First-principles data

Formula, Symmetry, Theory, Computed band gap [eV]
rubidium nickel iron chloride (Rb₂NiFeCl₆), "P4/mmm, No. 123", r2SCAN+U+rVV10, 1.9
low-BaSi₂O₅, -, DD-RSH-CAM with spin-orbit coupling, 9.1
Th-Sc-Mn compound ThScMn₄, "Cmc2₁, No. 36", DFT-r2SCAN, 0.0
rubidium copper oxide (RbCu₃O₄), "P4/mmm, No. 123", DFT-HSE06, 2.3